the (010) LiSeAsS surface (Cm) (slab thickness = 5.3 Å) was studied in HSE06, where its computed E_gap equals 1.77 eV.
the (001) KSmF4 surface (Pnma) (slab thickness = 15.3 Å) was studied in HSE06, where its computed E_gap equals 5.53 eV.